Relaxed structures from a DFT study of the reaction O-H* + Al2Me6 → O-Al2Me5* + CH4 (first ligand exchange) on hydroxylated α-Al2O3(0001), with 15.3 bridging OH per nm²

They can include metastable forms, forms that only their symmetry keeps from distorting, and reference structures, such as a clean host or a free molecule. Many lattices were held, and may come from another functional. Learned potentials proposed many of the starting structures, and made any amorphous part.

A slab (51 Al, 5 C, 35 H and 84 O atoms), relaxed in r2SCAN+rVV10 with the first 35 atoms held:
175
Lattice="12.5758 0 0 -6.2879 10.891 0 0 0 27.5" pbc="T T F"
Al 0.001 0 6
Al 8.085 1.556 6
Al 3.594 3.112 6
Al -0.897 4.668 6
Al 7.187 6.224 6
Al 2.696 7.78 6
Al -1.796 9.335 6
O 11.002 0.59 6.137
O 1.299 1.069 6.137
O 3.871 1.453 6.137
O 6.511 2.146 6.137
O 9.383 2.625 6.137
O -0.621 3.009 6.137
O 2.019 3.702 6.137
O 4.892 4.181 6.137
O 7.464 4.565 6.137
O -2.472 5.258 6.137
O 0.401 5.737 6.137
O 2.972 6.121 6.137
O 5.612 6.814 6.137
O -4.091 7.293 6.137
O -1.519 7.677 6.137
O 1.121 8.369 6.137
O 3.994 8.848 6.137
O 6.565 9.233 6.137
O -3.37 9.925 6.137
O -0.498 10.404 6.137
O 2.074 10.789 6.137
Al 5.391 1.038 7.002
Al 0.899 2.594 7.002
Al 8.984 4.149 7.002
Al 4.492 5.705 7.002
Al 0.001 7.261 7.002
Al -4.491 8.817 7.002
Al 3.594 10.373 7.002
Al 2.697 0.521 7.279
Al 10.78 2.076 7.279
Al 6.288 3.63 7.28
Al 1.797 5.184 7.281
Al -2.693 6.742 7.277
Al 5.39 8.299 7.278
Al 0.898 9.855 7.279
O 4.278 0.066 8.276
O 6.789 0.558 8.274
O 9.598 0.931 8.275
O -0.216 1.624 8.273
O 2.294 2.12 8.28
O 5.107 2.491 8.277
O 7.868 3.18 8.278
O 10.379 3.672 8.274
O 0.617 4.043 8.278
O 3.375 4.736 8.286
O 5.885 5.23 8.282
O 8.698 5.601 8.273
O -1.113 6.289 8.277
O 1.401 6.776 8.28
O 4.203 7.152 8.285
O 6.966 7.844 8.28
O -3.093 8.339 8.276
O -0.28 8.709 8.275
O 2.485 9.399 8.283
O 4.99 9.89 8.28
O -4.772 10.269 8.27
Al 0.005 0.008 9.142
Al 8.085 1.554 9.149
Al -0.896 4.665 9.149
Al 7.189 6.221 9.143
Al 2.69 7.774 9.145
Al -1.789 9.335 9.149
Al 3.594 3.107 9.161
Al 5.385 1.042 9.609
Al 0.897 2.603 9.615
Al 8.977 4.149 9.604
Al 4.476 5.7 9.612
Al -0.003 7.25 9.61
Al -4.48 8.823 9.598
Al 3.592 10.37 9.608
O 3.863 1.68 10.449
O 1.309 8.261 10.445
O 6.578 9.469 10.434
O 8.363 0.119 10.457
O 11.186 0.479 10.452
O 1.108 0.968 10.457
O 6.7 2.035 10.454
O 9.192 2.52 10.459
O -0.634 3.23 10.452
O 2.205 3.6 10.487
O 4.695 4.081 10.47
O 7.453 4.797 10.453
O -2.297 5.15 10.456
O 0.21 5.621 10.462
O 2.975 6.33 10.512
O 5.768 6.707 10.489
O 8.292 7.188 10.452
O -1.519 7.903 10.458
O 3.815 8.714 10.48
O -3.181 9.815 10.458
O -0.682 10.3 10.459
Al 5.435 8.336 11.337
Al 2.696 0.522 11.382
Al 10.774 2.073 11.382
Al 6.282 3.632 11.38
Al -2.696 6.747 11.381
Al 0.9 9.856 11.379
Al 1.788 5.157 11.454
Al 12.553 0.031 11.712
Al 8.058 1.582 11.717
Al 3.573 3.151 11.739
Al -0.941 4.688 11.708
Al 7.176 6.245 11.709
Al 2.649 7.785 11.7
Al -1.817 9.359 11.717
O 5.131 2.644 12.517
O 5.117 9.758 12.526
O 6.945 0.439 12.602
H 4.812 0.611 12.635
O 9.598 1.097 12.558
O -0.439 1.537 12.622
O 2.436 1.986 12.585
O 7.654 3.109 12.615
O 10.507 3.555 12.592
H 8.417 3.715 12.643
O 0.572 4.203 12.57
O 6.027 5.135 12.59
O 8.706 5.773 12.559
O -1.334 6.214 12.614
O 1.496 6.674 12.555
H -0.58 6.829 12.615
O 6.743 7.764 12.586
O -2.948 8.228 12.596
O -0.272 8.887 12.564
O 2.296 9.314 12.593
H 3.039 9.946 12.592
O -4.779 10.426 12.553
O -2.223 10.878 12.615
H 0.311 2.159 12.656
O 3.157 4.618 12.738
H 4.339 6.341 12.674
H 7.477 8.401 12.656
O 4.133 7.299 12.805
H 7.326 0.166 13.442
H 2.794 1.716 13.436
H -1.684 3.292 13.434
H 6.395 4.829 13.424
H -2.566 7.948 13.433
H 5.389 9.507 13.417
H 9.773 1.346 13.467
H 5.301 2.762 13.453
H 0.693 4.441 13.494
H 8.883 6.014 13.469
H 1.597 6.57 13.505
H -0.116 9.154 13.472
H -4.621 10.658 13.469
Al 3.188 4.479 14.495
Al 3.99 7.618 14.643
H 3.836 1.86 14.94
H 1.287 7.746 14.947
H 0.72 5.52 15.116
H 6.36 8.729 15.103
H 5.095 9.972 15.195
C 4.056 2.868 15.312
H 5.59 5.435 15.282
H 5.154 2.921 15.38
C 1.447 4.759 15.425
C 2.223 8.082 15.401
C 5.313 8.911 15.375
H 2.175 9.179 15.413
H 0.907 3.801 15.461
C 4.604 5.821 15.557
H 4.19 5.12 16.292
H 4.838 6.635 16.264
H 3.722 2.861 16.36
H 2.191 7.752 16.448
H 1.673 5.002 16.472
H 5.26 8.809 16.469

A slab (51 Al, 5 C, 35 H and 84 O atoms), relaxed in r2SCAN+rVV10 with the first 35 atoms held:
175
Lattice="12.5758 0 0 -6.2879 10.891 0 0 0 27.5" pbc="T T F"
Al 0.001 0 6
Al 8.085 1.556 6
Al 3.594 3.112 6
Al -0.897 4.668 6
Al 7.187 6.224 6
Al 2.696 7.78 6
Al -1.796 9.335 6
O 11.002 0.59 6.137
O 1.299 1.069 6.137
O 3.871 1.453 6.137
O 6.511 2.146 6.137
O 9.383 2.625 6.137
O -0.621 3.009 6.137
O 2.019 3.702 6.137
O 4.892 4.181 6.137
O 7.464 4.565 6.137
O -2.472 5.258 6.137
O 0.401 5.737 6.137
O 2.972 6.121 6.137
O 5.612 6.814 6.137
O -4.091 7.293 6.137
O -1.519 7.677 6.137
O 1.121 8.369 6.137
O 3.994 8.848 6.137
O 6.565 9.233 6.137
O -3.37 9.925 6.137
O -0.498 10.404 6.137
O 2.074 10.788 6.137
Al 5.39 1.038 7.002
Al 0.899 2.594 7.002
Al 8.984 4.149 7.002
Al 4.492 5.705 7.002
Al 0.001 7.261 7.002
Al -4.49 8.817 7.002
Al 3.594 10.373 7.002
Al 2.697 0.522 7.279
Al 10.78 2.077 7.278
Al 6.286 3.628 7.28
Al 1.797 5.184 7.284
Al -2.69 6.742 7.276
Al 5.388 8.299 7.276
Al 0.898 9.855 7.281
O 4.278 0.066 8.277
O 6.787 0.56 8.276
O 9.594 0.931 8.274
O -0.217 1.626 8.268
O 2.295 2.117 8.279
O 5.106 2.493 8.28
O 7.868 3.18 8.279
O 10.378 3.672 8.274
O 0.615 4.043 8.274
O 3.379 4.736 8.289
O 5.885 5.228 8.28
O 8.699 5.602 8.272
O -1.113 6.291 8.276
O 1.403 6.776 8.284
O 4.206 7.152 8.292
O 6.969 7.844 8.276
O -3.092 8.338 8.277
O -0.277 8.709 8.276
O 2.484 9.399 8.284
O 4.99 9.889 8.279
O -4.773 10.266 8.269
Al 0.003 0.013 9.136
Al -0.893 4.668 9.149
Al 7.189 6.22 9.123
Al 8.081 1.555 9.152
Al 3.591 3.106 9.17
Al 2.684 7.772 9.163
Al -1.783 9.336 9.152
Al 5.382 1.04 9.614
Al 0.898 2.603 9.617
Al 8.983 4.144 9.602
Al 4.475 5.696 9.613
Al 0.004 7.253 9.618
Al -4.473 8.826 9.59
Al 3.584 10.379 9.602
O 11.186 0.483 10.437
O 1.105 0.953 10.446
O 7.453 4.787 10.447
O 6.578 9.455 10.433
O 8.36 0.117 10.463
O 3.87 1.685 10.456
O 6.691 2.036 10.465
O 9.188 2.516 10.459
O -0.636 3.228 10.45
O 2.202 3.609 10.469
O 4.697 4.089 10.489
O -2.298 5.152 10.452
O 0.21 5.623 10.46
O 2.992 6.337 10.526
O 5.798 6.706 10.477
O 8.292 7.194 10.461
O -1.518 7.905 10.457
O 1.318 8.255 10.462
O 3.801 8.715 10.468
O -3.182 9.815 10.457
O -0.679 10.296 10.461
Al 5.4 8.331 11.264
Al 2.7 0.519 11.384
Al 10.773 2.069 11.381
Al 6.271 3.625 11.394
Al -2.678 6.753 11.386
Al 0.904 9.842 11.392
Al 1.783 5.161 11.466
Al 12.555 0.029 11.704
Al 8.054 1.576 11.721
Al -0.944 4.685 11.705
Al 7.214 6.214 11.664
Al -1.814 9.364 11.723
Al 3.548 3.163 11.76
Al 2.69 7.783 11.755
O 2.398 1.971 12.519
O 8.721 5.786 12.544
O 5.097 9.749 12.461
O 6.938 0.436 12.599
O 9.595 1.094 12.565
O -0.443 1.528 12.617
O 5.108 2.679 12.573
O 7.652 3.11 12.614
O 10.497 3.552 12.586
H 8.425 3.703 12.639
O 0.55 4.212 12.584
O 6.073 5.169 12.628
O -1.329 6.216 12.607
H 4.231 6.249 12.635
O 1.534 6.686 12.578
H -0.568 6.824 12.627
O 6.759 7.794 12.608
O -2.957 8.233 12.593
O -0.275 8.879 12.564
O 2.297 9.31 12.622
H 3.022 9.96 12.621
O -4.79 10.396 12.56
O -2.233 10.873 12.616
H 4.786 0.621 12.668
H 0.304 2.154 12.658
O 3.103 4.608 12.743
H 7.496 8.451 12.669
O 4.315 7.229 12.763
H -1.695 3.305 13.433
H 6.481 4.834 13.434
H -2.598 7.954 13.441
H 5.115 9.64 13.421
H 7.287 0.183 13.458
H 9.762 1.368 13.469
H 2.594 1.829 13.451
H 5.262 2.876 13.499
H 0.633 4.544 13.493
H 8.856 5.982 13.473
H 1.612 6.49 13.522
H -0.112 9.107 13.481
H -4.611 10.673 13.462
Al 5.698 7.426 14.134
Al 2.829 4.48 14.537
H 0.128 5.362 14.981
H 7.466 5.548 15.035
H 4.041 9.313 15.036
H 3.533 1.912 15.088
H 8.036 7.218 15.091
H 1.772 2.114 15.17
C 7.143 6.582 15.213
C 5.062 8.961 15.231
C 2.732 2.631 15.319
C 1.186 5.466 15.262
H 5.718 9.843 15.252
H 1.348 6.549 15.379
H 5.255 5.037 15.528
H 4.235 6.508 15.475
C 4.23 5.409 15.581
H 1.239 5.077 16.289
H 6.881 6.629 16.275
H 5.063 8.593 16.264
H 2.805 2.784 16.404
H 3.938 5.285 16.634

A slab (51 Al, 5 C, 35 H and 84 O atoms), relaxed in r2SCAN+rVV10 with the first 35 atoms held:
175
Lattice="12.5758 0 0 -6.2879 10.891 0 0 0 27.5" pbc="T T F"
Al 0.001 0 6
Al 8.085 1.556 6
Al 3.594 3.112 6
Al -0.897 4.668 6
Al 7.187 6.224 6
Al 2.696 7.78 6
Al -1.796 9.335 6
O 11.002 0.59 6.137
O 1.299 1.069 6.137
O 3.871 1.453 6.137
O 6.511 2.146 6.137
O 9.383 2.625 6.137
O -0.621 3.009 6.137
O 2.019 3.702 6.137
O 4.892 4.181 6.137
O 7.464 4.565 6.137
O -2.472 5.258 6.137
O 0.401 5.737 6.137
O 2.972 6.121 6.137
O 5.612 6.814 6.137
O -4.091 7.293 6.137
O -1.519 7.677 6.137
O 1.121 8.369 6.137
O 3.994 8.848 6.137
O 6.565 9.233 6.137
O -3.37 9.925 6.137
O -0.498 10.404 6.137
O 2.074 10.789 6.137
Al 5.391 1.038 7.002
Al 0.899 2.594 7.002
Al 8.984 4.149 7.002
Al 4.492 5.705 7.002
Al 0.001 7.261 7.002
Al -4.491 8.817 7.002
Al 3.594 10.373 7.002
Al 2.695 0.518 7.281
Al 10.78 2.073 7.278
Al 6.29 3.63 7.279
Al 1.798 5.188 7.279
Al -2.696 6.743 7.277
Al 5.39 8.299 7.279
Al 0.9 9.855 7.278
O 4.276 0.068 8.282
O 6.786 0.557 8.276
O 9.598 0.93 8.275
O -0.211 1.624 8.275
O 2.298 2.123 8.288
O 5.109 2.489 8.285
O 7.869 3.175 8.278
O 10.378 3.669 8.269
O 0.622 4.046 8.283
O 3.38 4.73 8.286
O 5.887 5.221 8.28
O 8.697 5.597 8.275
O -1.117 6.291 8.27
O 1.401 6.784 8.278
O 4.208 7.151 8.277
O 6.971 7.845 8.276
O -3.094 8.339 8.275
O -0.284 8.712 8.279
O 2.476 9.401 8.276
O 4.992 9.894 8.272
O -4.772 10.27 8.276
Al 0.002 0 9.147
Al -0.907 4.666 9.136
Al 7.189 6.223 9.149
Al 8.088 1.55 9.15
Al 3.602 3.11 9.157
Al 2.7 7.784 9.159
Al -1.8 9.334 9.155
Al 5.39 1.029 9.611
Al 0.9 2.597 9.613
Al 8.976 4.145 9.606
Al 4.497 5.704 9.606
Al -0.01 7.275 9.596
Al -4.491 8.815 9.607
Al 3.593 10.369 9.608
O -0.631 3.232 10.44
O 0.191 5.642 10.435
O 3.801 8.737 10.448
O 6.567 9.463 10.449
O 8.361 0.113 10.46
O 11.191 0.481 10.452
O 1.12 0.97 10.466
O 3.865 1.677 10.464
O 6.7 2.025 10.459
O 9.196 2.514 10.46
O 2.22 3.614 10.505
O 4.697 4.08 10.5
O 7.455 4.783 10.459
O -2.292 5.14 10.454
O 2.978 6.323 10.465
O 5.801 6.698 10.455
O 8.301 7.18 10.455
O -1.525 7.898 10.457
O 1.308 8.236 10.473
O -3.184 9.809 10.465
O -0.68 10.29 10.466
Al 1.738 5.232 11.317
Al 2.697 0.504 11.396
Al 10.781 2.067 11.381
Al 6.305 3.615 11.381
Al -2.693 6.733 11.388
Al 5.397 8.309 11.37
Al 0.911 9.837 11.389
Al 12.556 0.024 11.717
Al 8.068 1.563 11.72
Al 3.582 3.1 11.735
Al -0.929 4.673 11.698
Al 7.165 6.244 11.714
Al 2.667 7.759 11.75
Al -1.81 9.341 11.725
O 5.14 2.625 12.547
O 0.644 4.195 12.494
O 8.705 5.756 12.548
O 4.257 7.355 12.536
O 6.945 0.427 12.605
H 4.835 0.583 12.64
O 9.61 1.096 12.557
O -0.423 1.546 12.612
O 2.456 1.996 12.626
H 0.329 2.164 12.638
O 7.663 3.09 12.617
O -2.042 3.551 12.597
H 8.42 3.702 12.649
O 6.03 5.105 12.612
O -1.312 6.19 12.61
O 6.771 7.768 12.597
O -2.942 8.212 12.598
H 7.529 8.376 12.636
O -0.263 8.85 12.558
O 2.276 9.3 12.627
O 5.134 9.793 12.58
H 3.041 9.904 12.64
O -4.768 10.438 12.561
O -2.213 10.866 12.623
H 4.235 5.072 12.714
O 1.703 6.551 12.685
H -0.565 6.814 12.653
O 3.361 4.612 12.837
H 7.333 0.144 13.438
H -1.675 3.276 13.442
H 0.667 4.406 13.439
H 6.426 4.837 13.45
H 4.413 7.71 13.412
H 9.792 1.321 13.47
H 2.83 1.691 13.458
H 5.351 2.792 13.466
H 8.878 5.928 13.476
H -2.603 7.935 13.454
H -0.085 9.068 13.473
H 5.465 9.578 13.46
H -4.633 10.651 13.486
Al 2.448 5.701 14.046
H 4.805 6.359 14.761
H 7.34 6.214 14.882
H 6.628 9.005 14.862
H 0.099 4.952 15.112
C 1.173 4.793 15.283
C 3.842 6.5 15.266
H 1.328 3.709 15.367
H 3.602 7.556 15.437
H 5.134 9.663 15.592
C 6.051 9.095 15.792
C 7.116 5.979 15.931
H 6.798 4.93 15.989
H 3.785 5.94 16.204
H 1.362 5.198 16.284
H 8.06 6.049 16.484
H 6.646 9.717 16.473
Al 5.776 7.291 16.56
C 5.031 7.157 18.37
H 4.115 7.748 18.49
H 4.791 6.129 18.663
H 5.742 7.535 19.115
